Calculated properties

crystal & symmetry & method & result \\
\hline
K$_2$Ti(O$_2$)F$_4$·H$_2$O & P2$_1$/c & r2SCAN meta-GGA & DOS effective mass m$_d$* of the conduction band 28 m_0; conduction band effective density of states N$_c$ at room temperature 3.8e+21 cm⁻³; gap to the next-higher conduction band 0.00 eV; hole mass 11 m_0; effective hole mass for density of states calculations 11 m_0; effective density of states in the valence band at room temperature 9.6e+20 cm⁻³ \\
Pt$_6$PdTi & P4/mmm & r2SCAN meta-GGA & Im ε$_{inter}$ at ħω = 0.5 eV 98; Im ε$_{inter}$ at ħω = 0.75 eV 82; Im ε$_{inter}$ at ħω = 1 eV 40; Im ε$_{inter}$ at ħω = 1.25 eV 33; Im ε$_{inter}$ at ħω = 1.5 eV 40; Im ε$_{inter}$ at ħω = 2 eV 44 \\
hexagonal perovskite NiRbCl$_3$ & - & r²SCAN+U & DOS effective mass m$_d$* of the conduction band 15 m_0; conduction band effective density of states N$_c$ at room temperature 1.5e+21 cm⁻³; separation between the lowest conduction band and the next one of the same spin 0.00 eV; hole mass 4.5 m_0; effective hole mass for density of states calculations 7.2 m_0; effective density of states in the valence band at room temperature 4.9e+20 cm⁻³ \\
Tl2PbAuBr6 & P-1 & r²SCAN+rVV10 & absolute value of the spin moment μ$_S$ at the Au site (SOC included) 0.26 μ_B \\
MoBaO$_4$ & Pnma & r²SCAN shifted to the HSE06 gap & photon energy at which the direct absorption coefficient reaches 1 μm⁻¹ 5.99 eV; calculated offset of the absorption onset above the band gap 0.10 eV; photon energy at which the direct absorption coefficient reaches 10 μm⁻¹ 6.08 eV; direct absorption coefficient at 589 nm 0.00 per μm; ideal solar cell efficiency for a 0.5 μm thick absorber with direct absorption only 0.0 % \\
PdCsSe & C2/m & r²SCAN+rVV10 & plasma energy 2.90 eV; rms Fermi velocity ⟨v_F²⟩^(1/2) 6.44 ×10⁵ m/s; ρλ 38.8 ×10⁻¹⁶ Ω m²; lowest Drude plasma frequency 0.19 eV; maximum Drude plasma frequency 4.84 eV; ρλ product along the best axis 14.2 ×10⁻¹⁶ Ω m² \\
Au$_2$BaP$_4$ & Fddd & r²SCAN+SOC & spin-orbit-induced spin splitting in the valence band 0.00 meV; valence-band spin-splitting coefficient α 0.00 eV Å; spin splitting Δ$_{CB}$ 0.00 meV; CB spin-splitting coefficient α 0.00 eV Å \\
Li2Mg3PaSe6 & C2/m & r2SCAN meta-GGA & main component V$_{zz}$ of the EFG tensor at Li 0.007 ×10²¹ V/m²; asymmetry parameter of the electric field gradient at Li 0.35; magnitude of the Li quadrupole coupling constant 0.0068 MHz; max. NQR freq. (Li) 0.0035 MHz \\
Cu$_9$BaSi$_4$ & I4/mcm & r2SCAN meta-GGA & shear modulus G 76.5 GPa; Young's modulus E 192 GPa; Poisson ratio 0.25; calculated density 7.05 g/cm³; B 130 GPa; universal elastic anisotropy (A$_U$) 0.06 \\
SrAuSn & Pnma & r2SCAN meta-GGA & lightness (L*) 76; CIELAB red-green coordinate a* -4; CIELAB yellow-blue coordinate b* -1; CIELAB chroma 4 \\
defect chalcopyrite Ga$_2$MnSe$_4$ & - & r2SCAN meta-GGA & average volume of manganese atoms by Bader partitioning 15.5 Å^3; average volume of gallium atoms by Bader partitioning 14.6 Å^3; average volume of selenium atoms by Bader partitioning 32.9 Å^3 \\
GaNi$_4$Sc$_5$ & P4/mmm & r2SCAN meta-GGA & shear modulus G 48.0 GPa; Young's modulus E 126 GPa; Poisson ratio 0.31; calculated density 5.43 g/cm³; B 109 GPa; universal elastic anisotropy (A$_U$) 0.18 \\